Simulation summary

With HSE06 hybrid DFT, we obtain for rhombohedral ordered Sn0.5Si0.125Ge0.375 in R3m, rhombohedral an atomic volume of 28.4 Å³/atom.
Calculations on orthorhombic ZrIrRhNi in Pmmm, orthorhombic with DFT (PBEsol) yield a Poisson's ratio (Voigt–Reuss–Hill average) of 0.289, a longitudinal wave velocity of the polycrystalline aggregate of 5.549 km s⁻¹, a vt (polycrystal) of 3.024 km s⁻¹ and a Debye temperature from elastic constants of 413.5 K.